Relaxed structures from a DFT study of these cases:
- a Ga vacancy with added 3 H near the interface of amorphous SiO2 on amorphous InGaZnO4
- a Ga vacancy near the interface of amorphous SiO2 on amorphous InGaZnO4

They can include metastable forms and reference structures, such as a clean host or a free molecule. Learned potentials proposed many of the starting structures, and made any amorphous part.

A periodic cell (Ga19H3In20O150Si35Zn20, charge +4), relaxed in r2SCAN:
247
Lattice="11 0 0 0 11 0 0 0 26.3236" pbc="T T T"
O 7.731 10.078 0.141
Si 9.406 10.127 0.089
O 6.744 1.911 0.34
O 4.661 10.287 0.329
Zn 0.556 5.713 0.506
O 9.925 0.589 0.62
Zn 8.762 2.189 0.646
O 1.648 7.402 0.554
Ga 6.311 0.185 0.694
O 2.033 2.401 0.712
O 4.641 3.732 0.659
O 1.903 10.325 0.726
In 5.502 5.813 0.994
O 9.66 5.964 1.013
O 10.087 9.04 1.105
O 6.819 7.472 1.16
In 0.846 0.885 1.619
In 8.809 7.544 1.932
Ga 0.983 8.714 1.851
Zn 3.002 3.619 1.972
O 9.134 3.191 2.232
O 1.144 4.723 2.186
Zn 4.58 9.638 2.442
O 6.218 10.937 2.477
O 4.486 5.564 2.766
O 2.672 8.62 2.78
Ga 10.742 3.682 2.902
O 10.951 7.531 3.105
O 0.673 10.313 3.14
O 6.196 2.952 3.19
O 3.617 0.11 3.342
O 0.572 2.083 3.317
Zn 8.013 2.562 3.643
Zn 3.703 7.172 3.552
O 3.498 3.018 3.736
O 8.266 8.544 3.723
Zn 0.887 5.963 3.754
Zn 7.528 10.336 3.783
In 5.158 1.333 3.935
Ga 5.597 4.543 3.854
O 7.132 5.662 4.019
O 5.135 8.462 3.974
Ga 2.316 10.059 4.057
O 8.724 0.82 4.282
O 10.413 4.638 4.533
Zn 6.704 7.476 4.494
In 10.797 0.65 4.716
O 2.482 6.281 4.825
In 10.049 8.218 4.882
O 6.302 0.014 5.223
Ga 2.751 2.244 5.19
O 1.89 0.649 5.454
In 8.437 5.063 5.545
O 7.471 3.168 5.644
O 4.989 4.712 5.619
O 2.722 9.091 5.616
Zn 5.086 9.542 5.691
O 10.781 9.846 5.852
O 4.432 1.918 6.031
Ga 3.243 5.07 6.004
Zn 0.042 3.752 6.232
O 0.275 6.94 6.178
O 8.666 7.128 6.167
In 8.021 1.123 6.337
O 10.322 1.961 6.294
O 2.094 3.627 6.39
Ga 1.959 7.598 6.407
O 6.165 7.972 6.497
Ga 5.746 3.389 6.779
In 2.197 10.488 7.247
O 3.152 6.396 7.333
O 8.258 10.234 7.307
O 9.617 4.744 7.385
Ga 7.77 8.44 7.365
O 4.367 10.104 7.548
O 6.395 1.766 7.633
Zn 4.815 7.362 7.611
Ga 4.787 0.899 7.716
O 6.982 4.739 7.738
Ga 10.243 6.563 7.686
Zn 10.14 9.888 7.71
O 1.694 8.542 8.132
Zn 10.727 1.699 8.202
O 4.425 3.784 8.179
O 3.037 1.261 8.399
O 8.776 1.909 8.423
Ga 2.701 3.124 8.4
H 6.373 5.063 8.416
O 9.412 8.067 8.446
O 0.556 10.985 8.473
Ga 8.4 3.796 8.685
O 0.88 3.158 8.869
O 0.483 5.993 8.983
O 6.894 8.609 9.188
In 2.312 6.932 9.441
O 4.378 7.7 9.434
Ga 7.271 1.347 9.455
H 6.591 7.752 9.555
O 5.642 0.488 9.681
O 6.932 3.149 9.874
Ga 0.056 4.461 9.943
Zn 0.95 9.519 9.887
In 4.775 9.665 9.86
Zn 5.057 3.316 10.198
O 9.334 4.014 10.261
O 3.149 3.058 10.384
In 8.643 8.627 10.466
O 10.149 10.04 10.516
O 2.795 10.153 10.621
In 2.534 1.148 10.681
O 3.495 5.701 10.701
O 6.77 5.404 11.122
O 6.528 6.801 11.125
O 1.422 8.016 11.12
O 8.381 1.213 11.197
Ga 4.698 6.859 11.357
Ga 10.138 0.54 11.533
O 9.247 6.98 11.46
O 0.767 4.881 11.577
O 0.74 1.392 11.736
Zn 2.673 4.333 11.722
In 7.811 3.195 11.84
O 4.591 8.641 11.932
O 5.634 2.506 12.036
O 7.391 9.275 12.19
In 0.117 6.867 12.334
O 7.244 5.084 12.467
O 3.367 1.156 12.733
In 2.596 9.011 12.712
Zn 7.7 0.137 12.785
Zn 8.283 7.596 13.05
Si 4.932 1.539 13.147
O 5.816 0.125 13.217
O 4.484 6.09 13.252
Ga 5.739 9.208 13.338
O 9.64 10.972 13.272
Zn 0.499 4.165 13.414
O 2.438 4.436 13.649
O 2.057 7.075 13.551
O 10.153 8.326 13.592
O 1.08 10.181 13.698
In 1.516 1.284 13.836
O 10.174 5.51 13.782
H 5.284 5.791 13.775
O 7.978 2.346 13.982
O 10.683 2.554 13.962
Si 3.024 5.896 14.087
Si 10.5 9.801 14.066
O 6.732 7.851 14.284
O 4.062 9.291 14.414
O 4.911 2.263 14.576
Si 9.359 2.534 14.891
O 6.278 5.371 15.073
In 6.416 3.366 15.258
Si 9.687 5.46 15.317
Si 6.962 6.771 15.508
O 1.973 2.021 15.64
O 8.979 3.986 15.582
O 3.399 5.947 15.642
O 8.579 6.589 15.612
O 10.14 9.987 15.626
Si 4.008 9.768 15.991
O 9.547 1.494 16.091
O 0.024 5.527 16.198
O 5.326 10.681 16.216
O 2.681 10.62 16.325
O 7.787 10.757 16.695
Si 9.384 10.974 16.653
Si 2.363 1.121 16.909
O 4.576 3.939 16.924
O 6.435 7.339 16.901
O 4.109 8.553 17.038
Si 3.575 5.245 17.087
O 6.232 1.964 17.178
Si 6.381 0.274 17.263
O 2.121 4.807 17.637
Si 0.592 5.383 17.701
O 3.67 1.615 17.763
Si 5.151 7.616 17.848
Si 4.868 2.654 17.89
O 1.179 1.124 17.988
O 4.356 6.226 18.101
O 9.987 10.737 18.113
O 0.594 6.879 18.306
O 10.62 4.407 18.533
O 6.13 10.88 18.806
Si 10.981 0.696 18.965
O 5.747 8.296 19.191
O 10.066 1.968 19.368
O 5.258 3.132 19.363
O 2.559 7.985 19.688
Si 10.362 3.476 19.836
Si 1.082 7.315 19.776
Si 5.707 9.761 19.924
O 0.577 10.961 20.255
O 3.123 4.162 20.43
O 4.169 9.948 20.382
O 0.083 8.385 20.457
O 0.694 3.424 20.742
Si 4.686 3.897 20.678
O 9.115 4.049 20.714
O 1.166 5.983 20.68
O 5.374 5.349 20.896
Si 3.267 8.733 20.948
Si 1.743 4.56 21.154
Si 0.598 9.707 21.261
O 6.577 9.863 21.277
O 4.106 7.615 21.776
O 2.09 9.397 21.83
O 4.913 2.987 21.986
Si 5.084 6.378 22.119
Si 8.803 3.943 22.296
O 6.525 6.977 22.509
O 10.69 10.029 22.529
O 7.476 3.076 22.573
O 1.949 4.653 22.745
Si 6.643 10.395 22.833
O 8.946 8.095 22.901
O 5.978 0.862 22.959
Si 6.042 2.461 23.017
O 10.119 3.341 23.016
O 8.613 5.417 23.013
O 8.219 10.629 23.14
Si 7.942 6.887 23.241
O 4.425 5.497 23.343
Si 9.416 9.588 23.368
Si 2.98 4.992 23.923
O 6 9.41 23.937
O 5.686 2.951 24.527
Si 10.579 3.363 24.565
O 0.743 2.255 24.783
O 2.996 3.626 24.825
O 2.451 6.267 24.785
O 7.703 6.915 24.862
O 9.834 9.663 24.936
O 2.924 9.019 25.115
O 3.009 0.853 25.171
O 10.941 4.851 25.151
Si 2.247 2.303 25.409
O 9.164 3.109 25.366
In 6.312 8.388 25.646
In 8.757 5.226 25.663
Si 2.853 7.508 25.743
Si 3.116 10.414 25.947
Si 5.914 3.234 26.096
O 4.416 7.257 26.227
O 6.882 4.549 26.318

A periodic cell (Ga19H3In20O150Si35Zn20, charge +5, net moment 1 μB), relaxed in r2SCAN:
247
Lattice="11 0 0 0 11 0 0 0 26.3236" pbc="T T T"
O 6.93 4.508 0.079
Si 9.427 10.085 0.097
O 7.749 10.069 0.201
Zn 8.867 2.064 0.438
O 4.643 10.268 0.39
O 6.8 1.871 0.468
Zn 0.515 5.736 0.529
O 1.64 7.384 0.549
O 10.014 0.524 0.609
O 1.963 2.454 0.717
O 4.701 3.656 0.691
O 1.865 10.29 0.73
Ga 6.312 0.123 0.786
In 5.516 5.809 0.983
O 9.621 5.92 1.089
O 6.823 7.45 1.12
O 10.077 8.964 1.089
In 0.945 0.891 1.699
Zn 2.967 3.797 1.846
Ga 0.886 8.684 1.826
In 8.757 7.543 1.98
O 9.283 2.969 2.112
O 1.097 4.784 2.235
Zn 4.441 9.589 2.479
O 6.119 10.978 2.587
O 4.327 5.497 2.65
O 2.486 8.584 2.845
Ga 10.746 3.69 2.905
O 3.325 0.12 3.114
O 0.479 10.38 3.138
Zn 7.93 2.351 3.219
O 10.789 7.551 3.151
O 0.662 2.161 3.524
O 3.436 3.018 3.532
Zn 3.526 7.079 3.513
O 6.233 2.91 3.714
O 8.108 8.643 3.709
In 4.862 1.335 3.774
Ga 5.422 4.559 3.826
O 6.993 5.632 3.893
Zn 0.718 6.015 3.871
O 5.036 8.287 3.888
Ga 2.12 10.082 4.058
Zn 7.201 10.323 4.142
O 8.443 0.897 4.409
O 10.296 4.556 4.531
Zn 6.691 7.46 4.609
In 10.594 0.674 4.765
Ga 2.33 2.332 4.824
O 2.365 6.256 4.884
In 9.844 8.315 4.903
In 8.382 5.051 5.334
O 5.578 10.883 5.282
O 1.768 0.641 5.384
O 4.849 4.794 5.574
O 2.597 9.092 5.589
Zn 4.665 9.121 5.685
O 4.135 2.067 5.772
O 10.8 9.868 5.842
O 8.463 7.062 5.991
Ga 3.103 5.037 6.123
O 0.13 7.024 6.132
O 1.858 3.607 6.215
O 10.041 1.944 6.418
Zn 10.856 3.732 6.448
Ga 1.854 7.598 6.414
In 7.948 1.284 6.495
O 7.278 3.551 6.556
O 5.983 7.921 6.598
O 8.144 10.14 6.618
Ga 5.351 3.301 6.668
Ga 4.547 0.612 6.863
In 1.886 10.493 7.239
O 9.419 4.901 7.303
O 3.062 6.431 7.373
O 5.987 1.56 7.469
H 7.238 6.281 7.459
Ga 7.387 8.733 7.52
Ga 10.037 6.697 7.602
Zn 9.89 9.908 7.595
O 4.131 9.978 7.55
O 4.052 3.932 7.897
Zn 5.022 6.763 7.861
O 2.896 1.182 8.142
O 1.527 8.552 8.125
Ga 2.417 2.951 8.208
O 6.801 5.81 8.192
Ga 7.877 4.224 8.348
Zn 10.309 1.636 8.446
O 9.114 8.17 8.359
O 0.243 10.952 8.488
O 8.36 1.355 8.624
O 0.55 3.197 8.601
O 0.309 6.092 8.896
Ga 6.606 1.379 9.234
O 6.816 9.277 9.23
In 2.24 6.934 9.366
O 6.556 3.308 9.468
O 4.338 7.624 9.485
In 4.702 9.669 9.617
Ga 10.798 4.523 9.716
Zn 4.733 3.884 9.91
O 9.021 4.083 9.859
Zn 0.826 9.551 9.928
O 5.196 0.634 10.102
O 2.921 3.073 10.113
In 8.428 8.826 10.479
In 2.89 1.104 10.619
O 3.666 5.52 10.623
O 2.685 10.097 10.602
O 10.121 10.018 10.757
O 1.409 7.896 11.081
In 7.729 3.185 11.328
O 6.958 5.621 11.28
Ga 4.671 6.921 11.281
O 0.538 4.826 11.393
Zn 2.474 4.281 11.542
O 6.55 6.916 11.494
O 8.65 1.426 11.619
O 9.153 7.249 11.57
Ga 10.284 0.556 11.741
O 0.942 1.337 11.764
O 5.702 2.943 11.915
O 4.581 8.711 11.862
O 7.645 5.171 12.313
In 0.062 6.841 12.319
O 7.393 9.489 12.55
O 3.496 1.518 12.635
In 2.578 8.943 12.638
Si 5.035 1.948 13.036
O 5.892 0.535 13.085
Ga 5.623 9.701 13.065
Zn 7.878 0.453 13.192
Zn 0.351 4.021 13.19
O 4.481 6.066 13.212
Zn 8.466 7.987 13.248
O 2.333 4.405 13.464
O 2.093 7.03 13.527
O 9.831 10.909 13.482
H 5.278 5.829 13.737
O 10.366 8.286 13.748
In 1.7 1.323 13.805
O 10.208 5.463 13.787
O 1.292 10.155 13.804
O 10.79 2.452 14.047
Si 3.011 5.787 14.024
Si 10.734 9.767 14.229
O 4.232 9.469 14.32
O 8.077 2.041 14.477
O 5.011 2.648 14.467
O 7.17 7.922 14.828
Si 9.558 2.384 15.106
O 6.635 5.345 15.058
In 6.628 3.322 15.41
Si 9.952 5.332 15.38
H 7.328 8.726 15.352
O 3.449 5.717 15.569
O 2.199 1.827 15.67
O 9.225 3.885 15.686
Si 7.336 6.559 15.831
O 10.371 9.865 15.798
Si 4.296 9.765 15.941
O 8.935 6.432 15.959
O 0.37 5.374 16.119
O 5.59 10.736 16.133
O 9.933 1.398 16.312
O 2.967 10.461 16.508
O 4.623 8.431 16.771
O 8.012 10.716 16.764
Si 9.634 10.883 16.81
Si 2.562 0.983 16.976
O 4.792 3.916 17
Si 3.686 5.15 17.069
O 6.737 6.951 17.248
Si 6.587 0.262 17.285
O 6.416 1.947 17.255
O 2.285 4.662 17.7
Si 0.781 5.296 17.685
O 3.851 1.569 17.804
Si 5.341 7.496 17.878
O 1.374 0.976 18.05
Si 5.029 2.616 17.967
O 4.355 6.233 18.056
O 0.769 6.811 18.251
O 10.163 10.61 18.289
O 10.72 4.385 18.484
O 6.244 10.812 18.789
Si 0.162 0.644 19.052
O 5.791 8.26 19.223
O 10.231 1.935 19.337
O 5.386 3.068 19.453
O 2.666 8.03 19.626
Si 1.208 7.316 19.719
Si 10.456 3.458 19.792
Si 5.791 9.732 19.937
O 0.198 8.39 20.392
O 4.263 9.951 20.409
O 0.723 10.993 20.396
O 3.218 4.127 20.457
O 9.169 3.994 20.637
O 0.769 3.458 20.719
Si 4.771 3.857 20.734
O 1.32 6.011 20.664
O 5.468 5.308 20.93
Si 3.356 8.716 20.931
Si 1.833 4.568 21.148
Si 0.702 9.658 21.294
O 6.674 9.833 21.277
O 4.16 7.567 21.741
O 2.185 9.321 21.857
O 4.96 2.978 22.068
Si 5.137 6.351 22.129
Si 8.854 3.932 22.222
O 7.545 3.046 22.539
O 6.551 6.994 22.528
O 10.79 9.925 22.573
O 2.001 4.634 22.748
Si 6.731 10.38 22.825
O 6.056 0.838 22.947
O 10.191 3.381 22.949
O 8.64 5.407 22.909
O 8.981 8.068 22.886
Si 6.13 2.432 23.037
O 8.309 10.619 23.118
Si 7.985 6.856 23.212
O 4.473 5.488 23.367
Si 9.472 9.543 23.365
Si 3.021 4.984 23.93
O 6.074 9.414 23.941
Si 10.608 3.398 24.503
O 5.822 2.886 24.574
O 0.763 2.286 24.742
O 2.468 6.26 24.776
O 7.744 6.859 24.839
O 3.033 3.628 24.862
O 9.825 9.602 24.948
O 2.935 9.015 25.13
O 3.004 0.858 25.236
O 10.931 4.868 25.161
O 9.162 3.117 25.255
Si 2.241 2.313 25.416
In 6.346 8.351 25.611
In 8.771 5.214 25.693
Si 2.854 7.497 25.741
Si 3.104 10.4 25.982
Si 5.984 3.183 26.143
O 4.42 7.244 26.226

A periodic cell (Ga19H3In20O150Si35Zn20, charge +5, net moment 1 μB), relaxed in HSE06:
247
Lattice="11 0 0 0 11 0 0 0 26.3236" pbc="T T T"
O 7.713 10.082 0.145
Si 9.384 10.13 0.078
O 6.72 1.917 0.349
O 4.62 10.324 0.336
Zn 0.537 5.733 0.474
O 9.907 0.592 0.598
Zn 8.746 2.194 0.606
O 1.652 7.411 0.557
Ga 6.284 0.186 0.674
O 1.999 2.384 0.685
O 4.631 3.741 0.654
O 1.883 10.325 0.724
In 5.483 5.819 0.97
O 9.642 5.984 1
O 6.821 7.463 1.122
O 10.071 9.058 1.105
In 0.811 0.879 1.591
Ga 0.988 8.727 1.839
Zn 2.986 3.575 1.939
In 8.795 7.568 1.895
O 9.133 3.185 2.207
O 1.121 4.718 2.164
Zn 4.559 9.658 2.443
O 6.202 10.945 2.465
O 4.532 5.599 2.772
O 2.675 8.634 2.782
Ga 10.734 3.676 2.88
O 10.961 7.548 3.102
O 0.674 10.323 3.135
O 6.19 2.956 3.237
O 0.545 2.07 3.292
O 3.62 0.111 3.398
Zn 3.707 7.184 3.55
Zn 8.013 2.552 3.606
O 3.473 3.027 3.724
Zn 0.892 5.965 3.705
O 8.268 8.537 3.706
Zn 7.523 10.338 3.755
In 5.164 1.328 3.925
Ga 5.6 4.559 3.863
O 5.135 8.472 3.993
O 7.133 5.66 4.056
Ga 2.303 10.055 4.057
O 8.715 0.827 4.278
O 10.405 4.629 4.523
Zn 6.709 7.482 4.483
In 10.787 0.649 4.696
O 2.469 6.286 4.822
In 10.045 8.206 4.861
O 6.309 0.023 5.218
Ga 2.74 2.229 5.16
O 1.867 0.654 5.462
In 8.459 5.061 5.524
O 4.973 4.707 5.629
O 2.684 9.096 5.629
O 7.468 3.184 5.688
Zn 5.11 9.542 5.698
O 10.731 9.848 5.824
O 4.427 1.922 6
Ga 3.221 5.055 5.972
Zn 0.031 3.737 6.207
O 0.267 6.957 6.191
O 8.675 7.132 6.174
In 8.009 1.117 6.31
O 10.314 1.949 6.281
O 2.094 3.611 6.385
Ga 1.958 7.584 6.398
O 6.165 7.974 6.534
Ga 5.766 3.392 6.769
In 2.173 10.483 7.236
O 3.142 6.368 7.331
O 8.239 10.254 7.336
O 9.59 4.746 7.383
Ga 7.768 8.454 7.372
Ga 4.738 0.934 7.639
O 6.383 1.73 7.63
Zn 4.827 7.273 7.612
O 4.359 10.129 7.551
Ga 10.214 6.567 7.671
Zn 10.125 9.879 7.682
O 6.939 4.727 7.824
O 1.719 8.533 8.144
Zn 10.732 1.688 8.18
O 4.438 3.688 8.191
O 3.01 1.245 8.388
O 8.774 1.913 8.414
Ga 2.683 3.102 8.386
H 6.294 4.899 8.519
O 9.386 8.06 8.461
O 0.536 10.961 8.467
Ga 8.399 3.782 8.671
O 0.866 3.165 8.868
O 0.439 6.004 8.996
O 6.905 8.655 9.222
Ga 7.273 1.305 9.393
In 2.283 6.921 9.42
O 4.417 7.705 9.447
H 6.513 7.821 9.517
O 5.626 0.53 9.751
In 4.737 9.705 9.789
O 6.942 3.107 9.905
Ga 0.031 4.46 9.938
Zn 0.969 9.498 9.885
Zn 5.05 3.05 10.158
O 9.3 4.025 10.273
O 3.14 3.022 10.383
In 8.647 8.614 10.478
O 10.185 9.976 10.563
O 2.801 10.153 10.627
In 2.52 1.131 10.707
O 3.457 5.717 10.674
O 1.445 7.996 11.142
O 8.423 1.126 11.172
O 6.9 5.467 11.18
O 6.503 6.758 11.175
Ga 4.622 6.9 11.325
Ga 10.178 0.482 11.559
O 0.749 4.878 11.57
O 9.21 7.032 11.579
Zn 2.663 4.332 11.689
O 0.753 1.372 11.768
In 7.828 3.043 11.826
O 4.589 8.64 11.943
O 5.68 2.541 12.089
O 7.399 9.26 12.223
O 7.397 5.149 12.322
In 0.125 6.86 12.34
O 3.404 1.197 12.739
In 2.598 8.988 12.743
Zn 7.727 0.1 12.787
O 5.843 0.135 13.224
Si 4.965 1.547 13.177
O 4.488 6.067 13.226
Zn 8.397 7.805 13.217
O 9.666 10.947 13.295
Zn 0.51 4.168 13.418
Ga 5.727 9.216 13.351
O 2.449 4.423 13.624
O 2.075 7.057 13.563
O 10.262 8.341 13.663
O 1.131 10.211 13.724
O 10.184 5.505 13.783
H 5.276 5.799 13.784
In 1.57 1.301 13.864
O 8.021 2.43 13.938
O 10.725 2.554 14.002
Si 3.038 5.87 14.082
Si 10.568 9.832 14.118
O 6.72 7.884 14.328
O 4.064 9.325 14.412
O 4.956 2.261 14.602
Si 9.381 2.564 14.893
O 6.34 5.35 14.946
In 6.412 3.368 15.346
Si 9.703 5.474 15.32
Si 6.965 6.749 15.49
O 9.001 4.004 15.601
O 3.447 5.902 15.625
O 8.588 6.609 15.561
O 2.015 1.986 15.673
O 10.184 10.028 15.662
Si 4.032 9.766 16.004
O 9.493 1.509 16.08
O 0.029 5.568 16.201
O 5.335 10.696 16.225
O 2.705 10.59 16.381
O 7.789 10.748 16.692
Si 9.381 10.997 16.672
Si 2.383 1.093 16.95
O 6.446 7.193 16.923
O 4.601 3.938 16.951
O 4.181 8.516 16.991
Si 3.576 5.237 17.095
O 6.243 1.969 17.199
Si 6.394 0.273 17.275
O 2.114 4.814 17.614
Si 0.594 5.41 17.705
O 3.686 1.61 17.794
Si 4.875 2.649 17.927
Si 5.176 7.581 17.852
O 1.191 1.097 18.01
O 4.33 6.226 18.115
O 9.97 10.768 18.132
O 0.608 6.903 18.304
O 10.615 4.438 18.525
O 6.153 10.88 18.812
Si 10.977 0.711 18.986
O 5.782 8.297 19.164
O 10.075 1.998 19.343
O 5.262 3.132 19.391
O 2.563 8.011 19.679
Si 10.351 3.502 19.823
Si 1.093 7.337 19.776
Si 5.73 9.752 19.92
O 0.543 10.985 20.287
O 3.111 4.145 20.438
O 4.193 9.94 20.362
O 0.097 8.402 20.461
O 0.672 3.457 20.738
Si 4.671 3.894 20.7
O 9.088 4.05 20.683
O 1.189 6.001 20.666
O 5.351 5.349 20.907
Si 3.274 8.747 20.94
Si 1.736 4.574 21.153
Si 0.606 9.719 21.274
O 6.588 9.855 21.274
O 4.099 7.623 21.767
O 2.108 9.43 21.816
O 4.895 2.984 22.003
Si 5.066 6.384 22.121
Si 8.781 3.949 22.265
O 6.504 6.981 22.514
O 7.457 3.087 22.556
O 10.716 10.006 22.56
O 1.932 4.674 22.742
Si 6.66 10.401 22.823
O 5.99 0.863 22.946
O 8.93 8.1 22.88
Si 6.037 2.459 23.015
O 10.092 3.349 22.989
O 8.601 5.426 22.959
O 8.237 10.637 23.111
Si 7.937 6.884 23.209
O 4.4 5.51 23.344
Si 9.414 9.582 23.359
Si 2.962 4.997 23.921
O 6.027 9.43 23.943
O 5.686 2.941 24.527
Si 10.551 3.385 24.534
O 0.711 2.277 24.761
O 2.973 3.624 24.814
O 2.441 6.261 24.803
O 7.71 6.899 24.833
O 9.799 9.644 24.934
O 2.96 0.848 25.148
O 10.903 4.869 25.126
O 2.912 9.023 25.115
O 9.141 3.135 25.343
Si 2.212 2.301 25.381
In 6.333 8.366 25.61
In 8.739 5.233 25.663
Si 2.85 7.514 25.74
Si 3.09 10.422 25.938
Si 5.901 3.239 26.092
O 4.416 7.267 26.214
O 6.863 4.555 26.315

A periodic cell (Ga19H3In20O150Si35Zn20, charge +5, net moment 1 μB), relaxed in HSE06:
247
Lattice="11 0 0 0 11 0 0 0 26.3236" pbc="T T T"
O 6.892 4.508 0.082
Si 9.388 10.08 0.097
O 7.714 10.065 0.21
O 6.753 1.87 0.443
Zn 8.828 2.068 0.412
O 4.589 10.306 0.392
Zn 0.489 5.749 0.518
O 9.973 0.522 0.587
O 1.631 7.391 0.551
O 1.904 2.429 0.688
O 4.659 3.668 0.658
O 1.834 10.294 0.732
Ga 6.265 0.124 0.761
In 5.474 5.811 0.953
O 9.597 5.937 1.095
O 6.831 7.416 1.065
O 10.05 8.975 1.095
In 0.883 0.881 1.677
Zn 2.935 3.744 1.82
Ga 0.878 8.692 1.83
In 8.738 7.557 1.972
O 9.246 2.968 2.095
O 1.062 4.763 2.217
Zn 4.42 9.598 2.488
O 6.1 -0.001 2.567
O 4.353 5.511 2.651
O 2.478 8.585 2.849
Ga 10.712 3.675 2.894
O 10.786 7.546 3.141
O 0.472 10.377 3.126
O 3.328 0.108 3.151
Zn 7.906 2.338 3.215
O 0.61 2.137 3.5
O 3.389 2.981 3.505
Zn 3.532 7.084 3.525
O 6.207 2.922 3.69
O 8.107 8.646 3.7
In 4.848 1.346 3.766
Ga 5.45 4.589 3.82
Zn 0.721 5.998 3.84
O 7.009 5.639 3.919
O 5.041 8.292 3.901
Ga 2.102 10.083 4.058
Zn 7.191 10.339 4.103
O 8.429 0.903 4.42
O 10.277 4.546 4.52
Zn 6.705 7.47 4.63
In 10.574 0.669 4.762
Ga 2.311 2.32 4.818
O 2.352 6.261 4.884
In 9.846 8.289 4.882
In 8.391 5.059 5.345
O 5.581 10.906 5.274
O 1.734 0.643 5.381
O 4.826 4.795 5.552
O 2.588 9.106 5.595
O 4.125 2.075 5.747
Zn 4.679 9.146 5.682
O 10.761 9.858 5.802
O 8.479 7.058 5.973
Ga 3.087 5.039 6.123
O 0.129 7.038 6.145
O 1.844 3.607 6.196
O 10.025 1.941 6.411
Zn 10.845 3.726 6.436
Ga 1.851 7.606 6.408
In 7.943 1.299 6.504
O 7.268 3.568 6.547
Ga 5.338 3.312 6.631
O 6.009 7.957 6.622
O 8.136 10.188 6.693
Ga 4.538 0.631 6.85
In 1.895 10.502 7.236
O 9.415 4.906 7.307
O 5.972 1.589 7.449
O 3.059 6.443 7.368
H 7.226 6.296 7.459
O 4.146 9.994 7.545
Ga 10.032 6.702 7.603
Ga 7.385 8.775 7.57
Zn 9.91 9.885 7.575
O 4.017 3.933 7.855
Zn 5.017 6.804 7.856
O 2.906 1.184 8.098
O 1.532 8.57 8.12
Ga 2.4 2.933 8.203
O 6.785 5.811 8.174
Ga 7.865 4.23 8.343
Zn 10.297 1.63 8.434
O 9.107 8.17 8.361
O 0.246 10.956 8.461
O 8.329 1.451 8.635
O 0.546 3.198 8.605
O 0.309 6.099 8.897
Ga 6.566 1.43 9.214
O 6.822 9.275 9.284
In 2.229 6.966 9.357
O 6.524 3.344 9.476
O 4.326 7.649 9.489
In 4.7 9.685 9.608
Ga 10.79 4.532 9.71
Zn 4.699 3.955 9.815
O 9.008 4.104 9.856
Zn 0.844 9.588 9.938
O 5.19 0.643 10.087
O 2.935 3.062 10.102
In 8.45 8.844 10.511
O 3.667 5.54 10.605
O 2.706 10.12 10.598
In 2.943 1.117 10.673
O 10.129 10.056 10.748
O 1.424 7.905 11.091
O 7.003 5.655 11.249
In 7.744 3.172 11.306
Ga 4.676 6.933 11.274
O 0.536 4.823 11.387
Zn 2.475 4.298 11.521
O 6.548 6.908 11.48
O 9.177 7.268 11.579
O 8.719 1.47 11.677
Ga 10.325 0.561 11.779
O 0.994 1.318 11.804
O 4.576 8.709 11.883
O 5.779 2.909 11.971
O 7.603 5.176 12.283
In 0.073 6.84 12.315
O 7.418 9.473 12.575
O 3.543 1.514 12.671
In 2.589 8.926 12.652
O 5.929 0.51 13.102
Si 5.088 1.927 13.071
Ga 5.65 9.683 13.075
Zn 7.913 0.461 13.215
Zn 0.37 4.014 13.198
O 4.488 6.056 13.208
Zn 8.495 7.978 13.275
O 2.352 4.406 13.451
O 2.115 7.022 13.526
O 9.867 10.887 13.497
H 5.282 5.817 13.722
In 1.743 1.302 13.835
O 10.24 5.461 13.797
O 10.402 8.275 13.755
O 1.322 10.137 13.823
Si 3.025 5.779 14.026
O 10.839 2.433 14.062
Si 10.765 9.75 14.248
O 4.283 9.457 14.342
O 8.13 2.029 14.533
O 5.059 2.607 14.506
O 7.208 7.865 14.856
Si 9.619 2.37 15.133
O 6.694 5.293 15.117
In 6.669 3.283 15.438
Si 10.003 5.324 15.391
H 7.333 8.669 15.38
O 3.465 5.703 15.569
O 2.22 1.765 15.704
O 9.311 3.87 15.708
O 10.38 9.841 15.81
Si 7.387 6.516 15.87
O 8.985 6.408 15.985
Si 4.355 9.749 15.958
O 0.42 5.399 16.122
O 5.63 10.739 16.159
O 10.002 1.373 16.324
O 3.022 10.418 16.538
O 4.714 8.415 16.768
O 8.045 10.742 16.8
Si 9.666 10.869 16.827
Si 2.6 0.931 17.007
O 4.777 3.903 17.018
Si 3.703 5.157 17.076
Si 6.615 0.27 17.314
O 6.431 1.953 17.286
O 6.799 6.92 17.286
O 2.302 4.709 17.727
Si 0.795 5.324 17.694
O 3.881 1.541 17.823
Si 5.401 7.482 17.89
Si 5.031 2.613 17.983
O 4.395 6.236 18.048
O 1.431 0.9 18.095
O 0.742 6.834 18.264
O 10.197 10.582 18.3
O 10.737 4.395 18.472
O 6.271 10.81 18.811
Si 0.185 0.621 19.064
O 5.831 8.255 19.233
O 10.271 1.931 19.284
O 5.37 3.075 19.466
O 2.647 8.038 19.628
Si 1.192 7.328 19.73
Si 10.459 3.448 19.759
Si 5.809 9.725 19.944
O 0.684 0.005 20.448
O 0.195 8.399 20.421
O 4.276 9.934 20.394
O 3.196 4.127 20.481
O 9.144 3.936 20.579
O 0.747 3.467 20.718
Si 4.748 3.854 20.745
O 1.307 6.016 20.658
O 5.448 5.301 20.946
Si 3.352 8.718 20.922
Si 1.807 4.575 21.151
Si 0.704 9.661 21.325
O 6.674 9.836 21.29
O 4.137 7.56 21.732
O 2.2 9.342 21.854
O 4.935 2.962 22.067
Si 5.103 6.346 22.135
Si 8.826 3.937 22.162
O 7.516 3.071 22.517
O 6.502 7 22.562
O 10.817 9.889 22.627
O 8.625 5.442 22.75
O 1.952 4.654 22.751
Si 6.751 10.396 22.827
O 10.145 3.404 22.927
O 8.936 8.088 22.857
O 6.07 0.848 22.954
Si 6.117 2.441 23.028
O 8.332 10.643 23.09
Si 7.973 6.847 23.161
O 4.423 5.484 23.361
Si 9.461 9.54 23.363
Si 2.978 4.983 23.93
O 6.115 9.443 23.962
Si 10.558 3.421 24.479
O 5.804 2.904 24.558
O 0.705 2.303 24.716
O 2.981 3.619 24.846
O 2.444 6.253 24.794
O 7.766 6.812 24.792
O 9.763 9.571 24.954
O 10.878 4.883 25.15
O 2.904 9.019 25.131
O 2.936 0.849 25.208
O 9.121 3.139 25.24
Si 2.18 2.304 25.388
In 6.386 8.311 25.569
In 8.741 5.21 25.729
Si 2.837 7.503 25.738
Si 3.064 10.407 25.977
Si 5.949 3.188 26.128
O 4.409 7.254 26.202
